First-principles data

When the band of the N-H stretch of hydrogen-bonded NH2 bonded to Hf and Si (the lower in wavenumber of 2 such; one mode per cell) at the reacting site after the step N-HfCl(NH2)2* + NH3 → N-Hf(NH2)3* + HCl (earlier: HfCl4 binds at N-H and loses Cl as HCl, then NH3 replaces the grafted group's Cl with NH2, releasing HCl (twice)) on (0001) surface of β-Si3N4 bearing 6.0 NH2 and 6.0 NH per square nanometer (1.5 nm² cell) is calculated with GGA-PBEsol (remark: the product may have lower forms), the average bond length for the stretching mode is 1.047 Å.
We ran r2SCAN+rVV10 on the band of the antisymmetric Si-O stretch of O bonded to C and Si (mixed with the O-C stretch of CH3 bonded to O; one mode per cell) at the reacting site after the step O-H* + SiPh(OMe)3 → O-SiPh(OMe)2* + MeOH on alpha-cristobalite SiO2 (101) surface carrying 4.9 × 10¹⁴ single silanols/cm² (1.6 nm² cell) (remark: the product may have lower forms) and found that its average bond length for the stretching mode is 1.639 Å, its Cartesian spring constant between the bonded atoms along the internuclear axis is 23.8 eV/Å² and its share of the assigned vibration in the band is 59 %.